| Crystal | Symmetry | Theory | Result |
|---|---|---|---|
| AgCuCdSiSe4 | I-4, #82 | r²SCAN | shortest Si–Se bond length 2.30 Å; shortest Cu–Se bond length 2.41 Å; shortest Ag–Se bond length 2.63 Å; shortest Cd–Se bond length 2.69 Å |
| Tl3UGe2Te6 | C2/m, #12 | r²SCAN+rVV10 | shortest Ge–Te bond length 2.99 Å; shortest U–Te bond length 2.99 Å; shortest Tl–Te bond length 3.39 Å |
| CsKZnCl4 | P2_1/m, #11 | r²SCAN+rVV10 | shortest Zn–Cl bond length 2.23 Å; shortest K–Cl bond length 3.12 Å; shortest Cs–Cl bond length 3.39 Å |
| Sr2ScZn3Sn4 | P-4m2, #115 | r²SCAN | shortest Zn–Sn bond length 2.66 Å; shortest Sc–Sn bond length 2.87 Å; shortest Sr–Zn bond length 3.54 Å |
| CsAg2SbCl6 | R3, #146 | r²SCAN+rVV10 | shortest Sb–Cl bond length 2.57 Å; shortest Ag–Cl bond length 2.62 Å; shortest Cs–Cl bond length 3.35 Å |
| Mn2FeNi | I-4m2, #119 | r²SCAN | shortest Mn–Fe bond length 2.56 Å; shortest Mn–Ni bond length 2.56 Å |
| LaZn2 | Imma, #74 | r²SCAN | Zn–Zn nearest-neighbor distance 2.62 Å; shortest La–Zn bond length 3.14 Å |
| Sr2Pt4Ge3Sb | P-4m2, #115 | r²SCAN | shortest Pt–Ge bond length 2.50 Å; shortest Pt–Sb bond length 2.64 Å; shortest Sr–Pt bond length 3.35 Å |
| SrAlF5 | C2/c, #15 | r²SCAN | shortest Al–F bond length 1.75 Å; shortest Sr–F bond length 2.37 Å |
| Fe2WAl | P4/mmm, #123 | r²SCAN | shortest Fe–Al bond length 2.55 Å; shortest Fe–W bond length 2.58 Å |
| Nb6FeRh | I4/mmm, #139 | r²SCAN | shortest Nb–Fe bond length 2.77 Å; shortest Nb–Rh bond length 2.77 Å; Nb–Nb nearest-neighbor distance 2.80 Å |
| Cu2Mg2(PO4)2(OH)2·5H2O | C2/c | r²SCAN+rVV10 | shortest H–O bond length 0.97 Å; shortest P–O bond length 1.51 Å; shortest Cu–O bond length 1.94 Å; shortest Mg–O bond length 2.03 Å |
| Cm(IO3)3 | P21/c | r²SCAN | shortest I–O bond length 1.79 Å; Cm–O nearest-neighbor distance 2.33 Å |
| Sc8AgGa2 | C2/m, #12 | r²SCAN | shortest Sc–Ga bond length 2.79 Å; shortest Sc–Ag bond length 2.83 Å |
| Y2Co5Zn5 | Pmmm | r²SCAN | Co–Co nearest-neighbor distance 2.47 Å; shortest Co–Zn bond length 2.48 Å; Zn–Zn nearest-neighbor distance 2.59 Å; shortest Y–Zn bond length 2.85 Å |
| PrPt | Cmcm, #63 | r²SCAN | Pt–Pt nearest-neighbor distance 2.98 Å; shortest Pr–Pt bond length 3.01 Å |
| Cu6TiMoSe8 | P-42m, #111 | r²SCAN | shortest Cu–Se bond length 2.40 Å; shortest Mo–Se bond length 2.40 Å; shortest Ti–Se bond length 2.43 Å |
| Sc3AgAu2 | P-3m1, #164 | r²SCAN | shortest Sc–Au bond length 2.84 Å; shortest Sc–Ag bond length 2.93 Å |
| Ca3SbN | P6_3/mmc, #194 | r²SCAN | shortest Ca–N bond length 2.34 Å; shortest Ca–Sb bond length 3.42 Å |
| Cu3Ni3S8 | R-3m | r²SCAN | shortest Cu–S bond length 2.24 Å; shortest Ni–S bond length 2.28 Å |
| Na2TlNbSe4 | Fmm2, #42 | r²SCAN+rVV10 | shortest Nb–Se bond length 2.40 Å; shortest Na–Se bond length 2.93 Å; shortest Tl–Se bond length 3.17 Å |
| Sc4CoRh2Au | R-3m | r²SCAN | shortest Sc–Co bond length 2.72 Å; shortest Sc–Rh bond length 2.72 Å; shortest Sc–Au bond length 2.84 Å |
| Na3Pa3UN8 | R-3m, #166 | r²SCAN | shortest U–N bond length 2.19 Å; shortest Pa–N bond length 2.30 Å; shortest Na–N bond length 2.71 Å |
| CrMoSiO6 | P4_2nm, #102 | r²SCAN+U | shortest Si–O bond length 1.78 Å; shortest Mo–O bond length 1.94 Å; shortest Cr–O bond length 1.96 Å |